Calculated properties

r2SCAN on r2SCAN+rVV10 geometries run on nitrogen-doped 2H-WS2 (P63/mmc) at a doping level of 3.7×10²⁰ atoms/cm³ (1% S-site substitution), layered bulk, neutral dopants in a periodic supercell, undoped r2SCAN+rVV10 lattice parameters, without SOC (remark: not checked against measurements) finished: doping-induced valence band edge shift (aligned at the host cores) = 0.103 eV, fraction of spectral weight preserved at the valence band edge = 86 %, N contribution to the valence band maximum = 3.8 %, dopant-induced CB edge shift (host-core reference) = 0.030 eV, remaining spectral weight at the bottom of the conduction band = 97 %, proportion of the CBM wavefunction residing on N = 0.1 %
ωB97M-V/SMD//B3LYP-D4 run on InN model cluster In(OH)F(H2O)-NHIn(OH)2(H2O) at the second transition state of its indium–nitrogen bond scission by HCl in aqueous medium, 3 further explicit waters, etchant at 1 mol/L, its parts already together, a path on which the metal first binds the new group; at this point: In-N breaks and H transfer finished: Wiberg bond index (WBI) for the In-N bond to the departing group = 0.11, intrinsic atomic orbital (IAO) charge on the In center = 1.48 e, q_IAO(leaving N) = -1.02 e
LDA on r2SCAN+rVV10 geometries run on free-standing (010) slab of antipolar orthorhombic (Pbca) Hf0.5Zr0.5O2 with 6 cation layers, indices based on a 10.0 × 5.2 × 5.1 Å unit cell, alternating Hf/Zr layers, 2 NH substituted for O per 51 Å² on each side (remark: not checked against measurements) finished: surface energy γ (mean of both faces, relative to the crystal and free NH3 and H2O at 0 K) = 2.39 J m⁻², excess energy over the bulk monoclinic (P21/c) polymorph and free NH3 and H2O molecules at 0 K = 658.4 meV per cation, relative energy of the parent bulk polymorph, referenced to bulk monoclinic P21/c = 26.8 meV per cation
DD-r2SCAN run on rock-salt magnesium oxide, vacancy–Ga defect pair (v_Mg–Ga_Mg), charge-state-specific ground-state geometry (remark: not checked against measurements) finished: (1+/0) donor level above the valence band = 1.53 eV, rate of change with pressure of E_T − E_V for the (+1/0) level = -7 meV/GPa, d(E_C − E_T)/dp, +1/0 level = 71 meV/GPa
RPBE run on α-germanium, S–S defect pair (S_Ge–S_Ge), at the measured lattice, charge +2, D3d symmetry, local vibrational mode: the 2nd highest of 2, 2-fold degenerate finished: harmonic wavenumber for a supercell of 64 lattice sites with single-k-point sampling = 303 cm⁻¹
LAK with a full core hole on r2SCAN geometries run on non-crystalline In-Ga oxide of metal composition In:Ga = 1:5, O atom (neighbours Ga at 1.84 Å (which has 4 O), Ga at 1.90 Å (5 O), Ga at 1.98 Å (6 O)), non-defective cell, melt-quench realization 1, spectrum broadened by 1 eV, photon energies calibrated using the experimental ZnO peak (remark: not checked against measurements; a learned potential made the glass) finished: X-ray absorption cross-section σ at O K-edge peak 1 of 3 = 0.94 Mb, O K-edge XAS peak cross-section (peak 2 of 3) = 0.75 Mb, O K-edge absorption cross section at the 3rd of 3 peaks = 0.78 Mb
r2SCAN on HSE06 geometries run on Si2N2O (Cmc21), Al on Si's site next to B on Si's site, charge -1, spin 1/2, about C1 symmetry, nucleus: O with 1 B at 1.46 Å and 1 Si at 1.61 Å, 2.42 Å from the atom with the most spin finished: ¹⁷O quadrupolar coupling constant C_Q = -6.12 MHz, Voronoi spin population of the atom = 0.045 electrons
ωB97M-V/SMD//B3LYP-D4 run on aqueous oxidation of the Si-Si bond of SiH(OSiH3)2-SiH3 (a cluster model of silicon's native oxide) by ClO⁻, 3 additional explicit water molecules, 1 M etchant, stepwise oxidation (remark: this method missed its lab check; only the oxidant's O transfer was searched, and its Cl transfer may be much faster) finished: Gibbs free energy barrier at 25 °C (largest rise from the reactants or any preceding minimum) = 35.3 kJ/mol, log10 of the per-bond transition state theory rate in s⁻¹ at 25 °C in 1 M etchant = 6.6, base-10 logarithm of the second-order rate constant per bond in L/(mol·s) from the Eyring equation at 25 °C and infinite dilution = 6.6